Simulation summary

compound; case; method; remark; result
complex formation in water (C3H4O4 + [TiO(OH)4]²⁻ → [TiO(C3H2O4)(OH)2]²⁻ + 2 H2O); ligand, in any protonation state: malonate; r²SCAN-D4/SMD//B3LYP-D4 with 12 explicit outer waters; not checked against measurements, and ωB97M-V/SMD's mean absolute error on binding constants is 1.8 log units; log K_eq at 25 °C 13.7
the aqueous equilibrium [Hf(HO2)(OH)3(H2O)2] + H2O2 ⇌ [Hf(HO2)2(OH)2(H2O)2] + H2O; ligand, in any protonation state: peroxide; ωB97M-V/SMD//B3LYP-D4 with 12 explicit outer waters plus a DLPNO-CCSD(T) correction found without them; not checked against measurements, and ωB97M-V/SMD's mean absolute error on binding constants is 1.8 log units; log K_eq at 25 °C 0.0
reaction [Zr(C2O4)(OH)2(H2O)3] + C2H2O4 ⇌ [Zr(C2O4)2(H2O)4] + H2O in aqueous solution; ligand, in any protonation state: oxalate; r²SCAN-D4/SMD//B3LYP-D4 with no outer waters; not checked against measurements, and ωB97M-V/SMD's mean absolute error on binding constants is 8.1 log units; log K_eq at 25 °C 9.9
the aqueous equilibrium [GeF(OH)5]²⁻ + HF ⇌ [GeF2(OH)4]²⁻ + H2O; -; r²SCAN-D4/SMD//B3LYP-D4 with no outer waters; not checked against measurements, and ωB97M-V/SMD's mean absolute error on binding constants is 8.1 log units; log K_eq at 25 °C 11.2
aqueous equilibrium [NbO(OH)4(H2O)]⁻ + C4H6O6 ⇌ [NbO(C4H4O6)(OH)2]⁻ + 3 H2O; ligand, in any protonation state: L-tartrate; ωB97M-V/SMD//B3LYP-D4 with no outer waters; not checked against measurements, and ωB97M-V/SMD's mean absolute error on binding constants is 8.1 log units; "log K_eq at 25 °C 13.7; ΔG° of reaction at 25 °C -78.3 kJ/mol"
aqueous-phase ligand substitution step [SnCl3(OH)3]²⁻ + H⁺ + Cl⁻ ⇄ [SnCl4(OH)2]²⁻ + H2O; -; LC-ωPBE-D3(BJ)/SMD//B3LYP-D4 with no outer waters and a literature proton hydration energy; not checked against measurements, and ωB97M-V/SMD's mean absolute error on binding constants is 8.1 log units; log K_eq at 25 °C 12.3
aqueous equilibrium [WO4]²⁻ + C2H4O2 + H2O ⇌ [WO2(C2H3O2)(OH)3]²⁻; ligand, in any protonation state: acetate; DLPNO-CCSD(T)/CBS//B3LYP-D4 plus ωB97M-V/SMD solvation with no outer waters; not checked against measurements, and ωB97M-V/SMD's mean absolute error on binding constants is 8.1 log units; log K_eq at 25 °C -4.5
ligand-exchange equilibrium [B(HO2)(OH)3]⁻ + H2O2 ⇌ [B(HO2)2(OH)2]⁻ + H2O in water; ligand, in any protonation state: peroxide; ωB97M-V/SMD//B3LYP-D4 with 12 explicit outer waters plus a DLPNO-CCSD(T) correction found without them; not checked against measurements, and ωB97M-V/SMD's mean absolute error on binding constants is 1.8 log units; log K_eq at 25 °C 3.8
ligand-exchange equilibrium [CrO2F2(OH)]⁻ + HF ⇌ [CrO2F3]⁻ + H2O in water; -; PBE0-D3(BJ)/SMD//B3LYP-D4 with 12 explicit outer waters; not checked against measurements, and ωB97M-V/SMD's mean absolute error on binding constants is 1.8 log units; log K_eq at 25 °C -0.2
association equilibrium [MoO4]²⁻ + C6H6O ⇄ [MoO3(C6H5O)(OH)]²⁻ in aqueous medium; ligand, in any protonation state: phenolate; PBE0-D3(BJ)/SMD//B3LYP-D4 with no outer waters; not checked against measurements, and ωB97M-V/SMD's mean absolute error on binding constants is 8.1 log units; log K_eq at 25 °C -11.0
aqueous equilibrium [TiCl(OH)(H2O)4]²⁺ + Cl⁻ + H⁺ ⇌ [TiCl2(H2O)4]²⁺ + H2O; -; ωB97M-V/SMD//B3LYP-D4 with 12 explicit outer waters plus a DLPNO-CCSD(T) correction found without them; not checked against measurements, and ωB97M-V/SMD's mean absolute error on binding constants is 1.8 log units; log K_eq at 25 °C -9.5
the aqueous equilibrium [HfCl(OH)(H2O)6]²⁺ + Cl⁻ + H⁺ ⇌ [HfCl2(H2O)5]²⁺ + 2 H2O; -; PBE0-D3(BJ)/SMD//B3LYP-D4 with no outer waters and a literature proton hydration energy; not checked against measurements, and ωB97M-V/SMD's mean absolute error on binding constants is 8.1 log units; log K_eq at 25 °C 4.4
the aqueous equilibrium [NbO(O2)(OH)(H2O)3] + H2O2 ⇌ [Nb(O2)2(OH)(H2O)3] + H2O; ligand, in any protonation state: peroxide; r²SCAN-D4/SMD//B3LYP-D4 with 12 explicit outer waters; not checked against measurements, and ωB97M-V/SMD's mean absolute error on binding constants is 1.8 log units; log K_eq at 25 °C 6.3
the aqueous equilibrium [TeO(OH)5]⁻ + C2H4O2 ⇌ [TeO(C2H3O2)(OH)4]⁻ + H2O; ligand, in any protonation state: acetate; PBE0-D3(BJ)/SMD//B3LYP-D4 with 12 explicit outer waters; not checked against measurements, and ωB97M-V/SMD's mean absolute error on binding constants is 1.8 log units; log K_eq at 25 °C -1.0
complexation of aqueous TaO(OH)3(H2O)2 by C2H5NO2 to form TaO(C2H4NO2)(OH)2(H2O) plus 2 H2O; ligand, in any protonation state: glycinate; ωB97M-V/C-PCM//B3LYP-D4 with no outer waters; not checked against measurements, and ωB97M-V/SMD's mean absolute error on binding constants is 8.1 log units; log K_eq at 25 °C 9.5
the aqueous equilibrium [Sb(OH)3] + NO3⁻ + H2O + H⁺ ⇌ [Sb(NO3)(OH)2(H2O)2]; ligand, in any protonation state: nitrate; PBE0-D3(BJ)/SMD//B3LYP-D4 with no outer waters and a literature proton hydration energy; not checked against measurements, and ωB97M-V/SMD's mean absolute error on binding constants is 8.1 log units; log K_eq at 25 °C -4.5
the aqueous equilibrium [TiOCl3(OH)]²⁻ + Cl⁻ + H⁺ ⇌ [TiOCl4]²⁻ + H2O; -; ωB97M-V/SMD//B3LYP-D4 with no outer waters and a literature proton hydration energy; not checked against measurements, and ωB97M-V/SMD's mean absolute error on binding constants is 8.1 log units; "log K_eq at 25 °C 7.2; ΔG° of reaction at 25 °C -41.2 kJ/mol"
complexation of aqueous Ti(OH)4(H2O)2 by C2H2O4 to form Ti(C2O4)(OH)2(H2O)2 plus 2 H2O; ligand, in any protonation state: oxalate; ωB97M-V/SMD//B3LYP-D4 with no outer waters; not checked against measurements, and ωB97M-V/SMD's mean absolute error on binding constants is 8.1 log units; "log K_eq at 25 °C 13.8; ΔG° of reaction at 25 °C -78.8 kJ/mol"
reaction [ReO3F(H2O)2] + HF ⇌ [ReO2F2(OH)(H2O)] + H2O in aqueous solution; -; r²SCAN-D4/SMD//B3LYP-D4 with no outer waters; not checked against measurements, and ωB97M-V/SMD's mean absolute error on binding constants is 8.1 log units; log K_eq at 25 °C -1.5
reaction of [TiO(H2O)5]²⁺ with HF in water to give [TiF(OH)(H2O)4]²⁺ and H2O; -; DLPNO-CCSD(T)/CBS//B3LYP-D4 plus ωB97M-V/SMD solvation with no outer waters; not checked against measurements, and ωB97M-V/SMD's mean absolute error on binding constants is 8.1 log units; log K_eq at 25 °C -5.3
ligand-exchange equilibrium [SiO(OH)3]⁻ + H4SiO4 ⇌ [Si(H2SiO4)(OH)3]⁻ + H2O in water; ligand, in any protonation state: silicate; DLPNO-CCSD(T)/CBS//B3LYP-D4 plus ωB97M-V/SMD solvation with no outer waters; not checked against measurements, and ωB97M-V/SMD's mean absolute error on binding constants is 8.1 log units; log K_eq at 25 °C 3.2
the aqueous equilibrium [GeF3(OH)2]⁻ + HF ⇌ [GeF4(OH)(H2O)]⁻; -; r²SCAN-D4/SMD//B3LYP-D4 with 12 explicit outer waters; not checked against measurements, and ωB97M-V/SMD's mean absolute error on binding constants is 1.8 log units; log K_eq at 25 °C 5.1
aqueous speciation reaction [TiOCl2(H2O)3] + Cl⁻ + H⁺ = [TiCl3(OH)(H2O)2] + H2O; -; PBE0-D3(BJ)/SMD//B3LYP-D4 with 12 explicit outer waters; not checked against measurements, and ωB97M-V/SMD's mean absolute error on binding constants is 1.8 log units; log K_eq at 25 °C -3.4
the aqueous equilibrium [Sb(OH)4]⁻ + Cl⁻ + H⁺ ⇌ [SbCl(OH)3]⁻ + H2O; -; PBE0-D3(BJ)/SMD//B3LYP-D4 with no outer waters and a literature proton hydration energy; not checked against measurements, and ωB97M-V/SMD's mean absolute error on binding constants is 8.1 log units; log K_eq at 25 °C 20.2